{"compound": "a-InGaZnO (In:Ga:Zn = 2:1:3) with one O atom replaced by N", "system": "O site, d(O–In) = 2.10, 2.10, 2.26 Å and d(O–Zn) = 2.17 Å in the defect-free cell", "method": "HSE06 (relaxed in HSE06)", "remark": "a learned potential made the glass; not checked against measurements, and a related check on crystals missed; one site in one model", "effective correlation energy U [eV]": 0.02}
{"compound": "O at an interstitial site in amorphous In-Zn oxide (In:Zn = 2:1 at. ratio)", "system": "peroxo site (q = 0 geometry), O(1)–In 2.11/2.23 Å, O(2)–Zn 1.97 Å, O(2)–In 2.20 Å", "method": "HSE06 (relaxed in HSE06)", "remark": "a learned potential made the glass; not checked against measurements, and a related check on crystals missed; one site in one model", "effective correlation energy U [eV]": -0.74}
{"compound": "an O vacancy near the interface of SiO2 on the polar faces of GaN", "system": "1.4 Å into the amorphous SiO2 from interface 2, the N face, (000-1), of GaN against SiO2, at a site bonded to 2 Si", "method": "DFT-r2SCAN", "remark": "one site in one model; includes a wider rearrangement of the stack; not converged with the cell's size; the same calculation in HSE06 missed its lab check", "effective correlation energy U_eff at charge state +1 [eV]": -2.36}
{"compound": "N occupying the oxygen site in a-InGaZnO4 cooled from the melt at 270 K/ps", "system": "O site with Zn–O = 1.93 Å and In–O = 2.06, 2.13 Å before defect formation", "method": "DD-PBE0", "remark": "a learned potential made the glass; not checked against measurements, and a related check on crystals missed; a single hole may be bound too weakly; one site in one model; includes a lasting rearrangement of the glass", "effective correlation energy U [eV]": 1.11}